Calculated properties

We ran r²SCAN on an O atom (bonded to 3 In and 1 Zn; 3.57 Å from the defect) at interstitial H (charge +1; as a hydroxyl; nearest metals In at 2.6 Å, In at 2.6 Å, In at 2.7 Å, Ga at 2.8 Å and Ga at 2.8 Å) in a-InGaZnO$_4$ at a low density of 5.53 g/cm³ (remark: not checked against measurements; a learned potential made the glass; includes a lasting rearrangement of the glass; without the cell's charged background, about 0.2 eV higher per unit of positive charge; with the core hole its sign may differ) and found that its initial-state oxygen 1s core-electron binding energy minus its mean value in the film without defects is 0.06 eV and its initial-state O 1s core-level binding energy shift relative to the same atom in the defect-free structure is -0.11 eV.
When a Ga atom (bonded to 4 O; 3.62 Å from the defect) at an O vacancy holding two H (charge +2; as one H on metal and a hydroxyl; the missing O was bonded to 3 Ga; nearest metals Ga at 1.8 Å, Ga at 1.8 Å, Ga at 2.6 Å, Ga at 3.1 Å and Ga at 3.5 Å) in amorphous Ga$_2$O$_3$ (a-Ga$_2$O$_3$) is calculated with LAK on r2SCAN geometries (remark: such values missed their lab check; a learned potential made the glass), the ⁷¹Ga quadrupole coupling C_Q (eQV_zz/h) is -13.4 MHz.
We ran r2SCAN+rVV10 on Ag_6 on α-cristobalite SiO$_2$(101) with 4.9 F/nm² (no chemical reaction with the support) (remark: this method missed its lab check) and found that its energy of the heaped or upright form less the flat-lying form is 0.16 eV.
We ran rev-vdW-DF2 on MoI$_3$ on the Si-terminated (110) surface of Mo$_5$Si$_3$ (remark: this method missed its lab check) and found that its adsorption energy E$_{ads}$ (negative = bound) is -5.90 eV and its formation energy referenced to solid Mo and gas-phase HI and H$_2$ is -5.02 eV.
We ran optB88-vdW//rev-vdW-DF2 on Ir(acac)(CO)2 adsorbed on Ir(111) precovered with 7.4 Si per nm² (1.61 nm² cell, acac: acetylacetonate) (remark: the same calculation in rev-vdW-DF2 missed its lab check on clean surfaces) and found that its adsorption energy E$_{ads}$ (negative = bound) is -2.04 eV and its coverage-induced change in adsorption energy from the clean surface (positive if weaker) is 0.96 eV.
We ran transition-state theory on ωB97M-V//r2SCAN+rVV10 on the reaction H2(g) + Cl* → H* + HCl(g) (exchange with a surface group; the two bonds swap partners) at a surface Sn atom next to Ge on chlorine-covered germanium (001) 2×1 surface (A = 2.56 nm² per surface cell) (remark: not checked against measurements) and found that its log10 of the reaction rate per free site in s⁻¹ from the gas at 1 Torr and 300 °C is -12.5, its log10 of the reaction rate per free site in s⁻¹ from the gas at 1 Torr and 400 °C is -10.0 and its log10 of the reaction rate per free site in s⁻¹ from the gas at 1 Torr and 500 °C is -8.2.
When the reaction Ta-N + HF → Ta-F + H-N of one molecule with one Ta-N bond in amorphous Ta3N5 (at one 1.91 Å bond picked for a low product, with the attacked Ta bonded to 4 N, and the leaving N to 3 Ta at angles of 109° and 133° to the bond) is calculated with PBE0-D3(BJ) on r2SCAN+rVV10 geometries (remark: a learned potential made the glass; the molecule splits at another bond first; the attacked bond doesn't fully break), the calculated zone-centre energy gap of the cell at the product geometry is 2.99 eV.
We ran harmonic transition-state theory on RPBE//rev-vdW-DF2 on the surface reaction Rh(CH$_3$CH(CH$_2$)CH$_3$)F$_5$(ads) → RhF$_5$(ads) + CH$_3$CH(CH$_2$)CH$_3$(ads) on RhAl(110) with mixed Al/Rh termination (remark: only an estimate, as no saddle converged; a reactant or product has no intact minimum) and found that its log10 of the site-normalized backward rate constant in s⁻¹ at unit coverages, 300 °C is -7.2.
When the reaction NO* → N* + O* on Sc/Si-terminated ScSi(010) (axes c < a < b) is calculated with rev-vdW-DF2, the transition-state N–O bond length for the bond being broken is 1.63 Å, the imaginary frequency of the transition state (magnitude, rigid slab) is 212 cm^-1, the Bader charge on the adsorbate in the transition state (net) is -2.20 e and the zero-point vibrational energy correction to the forward reaction barrier is -0.02 eV.
We ran rev-vdW-DF2//r2SCAN+rVV10 on the etch step *OH + *OH → *O + H2O(g) (H2O forming from OH and a neighbouring OH; once the site has reacted with 2 HBr) on unmodified (-111) face of monoclinic-phase ZrO$_2$ (surface area of 1.33 nm² per cell) (remark: not checked against measurements; a higher saddle may lie on the way; the initial surface may have a lower form; the saddle covers only a later part of the step; the saddle covers only part of the step) and found that its E$_{TS}$ − E$_{products}$(ads) is 0.45 eV.
We ran scalar-relativistic r2SCAN on an isolated pair of neutral Li and Cd atoms (lowest electronic state found, spin-unrestricted) and found that its difference between the numbers of majority- and minority-spin electrons at 1.4 Å is 1, its difference between the numbers of majority- and minority-spin electrons at 1.5 Å is 1, its difference between the numbers of majority- and minority-spin electrons at 1.6 Å is 1, its difference between the numbers of majority- and minority-spin electrons at 1.8 Å is 1, its difference between the numbers of majority- and minority-spin electrons at 2 Å is 1 and its difference between the numbers of majority- and minority-spin electrons at 2.2 Å is 1.
We ran RPBE//rev-vdW-DF2 on H loss from adsorbed CH$_4$ to give CH$_3$* and H* on Al/Ni-terminated NiAl(110) with 12.8 atoms/nm² of predeposited Al (in-plane cell area 0.94 nm²) and found that its activation energy (E$_a$) relative to the adsorbed reactant state is 1.67 eV, its transition-state energy relative to the gas-phase reactant is 1.71 eV and its difference in gas-referenced transition-state energy between the covered and clean surfaces (covered − clean) is 0.00 eV.
When the reaction RuCp2(g) + Al(C2H5)3(g) → RuAl(s) + 2 CpH(g) + 3 C2H4(g) + 1/2 H2(g) is calculated with RPBE//rev-vdW-DF2 (remark: this method missed its lab check, putting depositions too far uphill), the reaction energy from total electronic energies is 1.06 eV, the reaction free energy at 200 °C with each gas at 1 bar is -1.65 eV, the reaction free energy at 300 °C with each gas at 1 bar is -2.15 eV and the reaction free energy at 400 °C with each gas at 1 bar is -2.64 eV.
We ran ωB97M-V//ωB97X-D3(BJ) on the gas-phase ion-pair formation e⁻ + MoMe2 → MoMe⁺ + CH3⁻ + e⁻ (remark: not checked against measurements) and found that its E$_{th}$ (thermochemical, 0 K) is 9.46 eV.
We ran r2SCAN+rVV10 on a cell of 16 MgO formula units in the NaCl structure with 1 Be substituting for Mg ((111) film at +2% biaxial strain, space group Cm, pseudocubic axes a ≤ b ≤ c) (remark: not checked against measurements) and found that its lattice parameter a is 4.221 Å, its b is 4.224 Å, its unit-cell dimension c is 4.224 Å, its V$_f$.u. is 18.81 Å³ and its largest deviation of α, β or γ from 90° is 1.2 degrees.
We ran r2SCAN+rVV10 on a free-standing (001) film of 12 cation layers cut from polar orthorhombic (Pca21) HfO2 (polar axis c, 1×2 cell, with 1 × (O²⁻ added on the positive face and O²⁻ taken off on the negative face) per 52 Å² cell) (remark: not checked against measurements) and found that its mean Bader charge of the cations in cation layer 7 from the face the polarization points toward is 2.66 e, its mean Bader charge of the cations in cation layer 8 from the face the polarization points toward is 2.66 e, its mean Bader charge of the cations in cation layer 9 from the face the polarization points toward is 2.66 e, its mean Bader charge of the cations in cation layer 10 from the face the polarization points toward is 2.66 e, its mean Bader charge of the cations in cation layer 11 from the face the polarization points toward is 2.65 e and its mean Bader charge of the cations in cation layer 12 from the face the polarization points toward is 2.56 e.